Calculated properties

compound	symmetry	case	functional	remark	result
gas-phase reaction La(Me-amd)3 + H2O → La(OH)(Me-amd)2 + HMe-amd	-	Me-amd: N,N'-dimethylacetamidinato	r2SCAN-D4//PBE0-D3(BJ)	not checked against measurements	reaction enthalpy at 298 K 3.8 kJ/mol
ring-C6 adsorbed on Si-terminated NbSi2(10-12)	-	ring-C6: a ring of bare carbon atoms	RPBE//rev-vdW-DF2	the same calculation in rev-vdW-DF2 missed its lab check; the surface itself rearranges	formation energy (against CH4(g) and H2(g)) 11.67 eV
PF$_{3}$(ads) on (Co,Si)-terminated CoSi(100) (Si precoverage = 15.4 atoms/nm²)	-	1.56 nm² cell	rev-vdW-DF2	this method missed its lab check on clean surfaces; the layer is metastable	adsorption energy (negative if bound) -0.30 eV
NiSi	Pnma	nitrogen hopping between interstitial positions, in the fastest direction, along [100], under 1 bar each of NH3 and H2, as if the solution stayed dilute and no compound formed	r2SCAN+rVV10 + harmonic transition-state theory on rescaled r2SCAN geometries and vibrations	not checked against measurements; one hop wasn't confirmed by a DFT saddle, so a barrier may be higher; reaching this path from the most stable site may cost more	log10 of the permeability in atoms/(m s) (100 °C) -21.9; log10 of the permeability in atoms/(m s) (400 °C) -1.9; log10 of the permeability in atoms/(m s) (800 °C) 7.6
substitutional hydrogen on an oxygen site, H_O, in amorphous indium gallium zinc oxide (In:Ga:Zn = 2:1:2)	-	charge 0, with H bonded to In at 1.91 Å, In at 1.93 Å, and 2.64 Å from the nearest O	r²SCAN	a learned potential made the glass	Bader charge of H -0.47 e
beta-Si$_{3}$N$_{4}$	-	$\mathrm{Rh_{Si}}$	HSE06	a further charge may be stable	highest stable charge 1 e
Cl on O's site in amorphous In-Ga-Zn oxide (In:Ga:Zn = 1:4:1)	-	at an O site originally bonded to Zn at 1.96 Å, Zn at 1.98 Å, Ga at 2.02 Å, In at 2.17 Å, Fermi level at the conduction band minimum, against ½Cl2 and ½O2	HSE06	a learned potential made the glass; not checked against measurements; one site in one model	formation energy (charge +1) 2.47 eV; formation energy (charge -1) 3.59 eV
tetragonal (P42/nmc) Hf0.5Zr0.5O2 with Ge on 25% of the cation sites	-	stress-free, one quasi-random Hf12Zr12Ge8O64 cell	HSE06	not checked against measurements; the tetragonal cell is distorted, and is tetragonal only on average; the cell is held, and may deform if free	mean optical permittivity 4.37